Simulation summary

NaMnZnIn14As16 (10-1) surface (space group C2) by DFT-r2SCAN (remark: on the NaZnIn3As4 side of (10−1), O next to Na and Zn, H to As) -> barrier to splitting gaseous H2O in r2SCAN 0.07 eV, barrier to splitting adsorbed H2O in r2SCAN 0.87 eV, transition-state energy for splitting H2O in r2SCAN 0.07 eV, energy of H2O's fragments side by side in r2SCAN -0.52 eV
Au9Ti24N16 (001) surface (space group Cm) by DFT-r2SCAN (remark: on the Au2Ti side of (001), with the saddle 0.27 eV below the gas) -> barrier to splitting gaseous H2O in r2SCAN 0.00 eV
Ir5PtBeZnAl4 (space group Imm2), (010) surface by DFT-r2SCAN (remark: on the IrPtBeZn side of (010), with the saddle 0.12 eV below the gas) -> barrier to splitting gaseous H2O in r2SCAN 0.00 eV
Rh3Si (101) surface (space group I4/mcm) by DFT-r2SCAN (remark: on (101), next to Rh) -> barrier to splitting gaseous H2O in r2SCAN 0.34 eV, barrier to splitting adsorbed H2O in r2SCAN 0.89 eV, transition-state energy for splitting H2O in r2SCAN 0.34 eV, energy of H2O's fragments side by side in r2SCAN -0.59 eV
Ti2NbOs2Au2 (001) surface (space group I4/mmm) by DFT-r2SCAN (remark: on (001), next to Au) -> barrier to splitting gaseous H2O in r2SCAN 1.07 eV, barrier to splitting adsorbed H2O in r2SCAN 1.30 eV, transition-state energy for splitting H2O in r2SCAN 1.07 eV, energy of H2O's fragments side by side in r2SCAN 0.61 eV
ScTi4N5 (010) surface (space group Immm) by DFT-r2SCAN (remark: on (010), with the saddle 0.45 eV below the gas) -> barrier to splitting gaseous H2O in r2SCAN 0.00 eV
MgPd3TlSb (11-20) surface (space group P3m1) by DFT-r2SCAN (remark: on (11−20), nearest to Mg and Pd) -> barrier to splitting gaseous H2O in r2SCAN 0.05 eV, barrier to splitting adsorbed H2O in r2SCAN 0.90 eV, transition-state energy for splitting H2O in r2SCAN 0.05 eV, energy of H2O's fragments side by side in r2SCAN -0.86 eV
TaNb2C2 (01-15) surface (space group R-3m) by DFT-r2SCAN (remark: on (01−15), with the saddle 0.50 eV below the gas) -> barrier to splitting gaseous H2O in r2SCAN 0.00 eV
TiNi2Pt10Zn3 (101) surface (space group P4/mmm) by DFT-r2SCAN (remark: on the TiNiPt5Zn side of (101), with the saddle 0.65 eV below the gas) -> barrier to splitting gaseous H2O in r2SCAN 0.00 eV
Zr5Al3C (10-10) surface (space group P6_3/mcm) by DFT-r2SCAN (remark: on (10−10), with the saddle 0.64 eV below the gas) -> barrier to splitting gaseous H2O in r2SCAN 0.00 eV
Ni3Be2 (001) surface (space group I4/mmm) by DFT-r2SCAN (remark: on the first side of (001), with the saddle 0.09 eV below the gas) -> barrier to splitting gaseous H2O in r2SCAN 0.00 eV
Ta3Au2C2 (0001) surface (space group P-3m1) by DFT-r2SCAN (remark: on (0001), next to Au) -> barrier to splitting gaseous H2O in r2SCAN 1.25 eV, barrier to splitting adsorbed H2O in r2SCAN 1.55 eV, transition-state energy for splitting H2O in r2SCAN 1.25 eV, energy of H2O's fragments side by side in r2SCAN 0.73 eV
ScPdB3 (010) surface (space group Cmcm) by DFT-r2SCAN (remark: on (010), O next to Pd, H to B) -> barrier to splitting gaseous H2O in r2SCAN 0.69 eV, barrier to splitting adsorbed H2O in r2SCAN 1.14 eV, transition-state energy for splitting H2O in r2SCAN 0.69 eV, energy of H2O's fragments side by side in r2SCAN -0.01 eV
Ta3GaC2 (space group P63/mmc), (10-10) surface by DFT-r2SCAN (remark: on (10−10), with the saddle 0.27 eV below the gas) -> barrier to splitting gaseous H2O in r2SCAN 0.00 eV
Mo3N5 (001) surface (space group Cmcm) by DFT-r2SCAN (remark: on (001), with the saddle 0.14 eV below the gas) -> barrier to splitting gaseous H2O in r2SCAN 0.00 eV
WRu (space group P-3m1), (0001) surface by DFT-r2SCAN (remark: on (0001), next to Ru) -> barrier to splitting gaseous H2O in r2SCAN 0.48 eV, barrier to splitting adsorbed H2O in r2SCAN 0.88 eV, transition-state energy for splitting H2O in r2SCAN 0.48 eV, energy of H2O's fragments side by side in r2SCAN -0.67 eV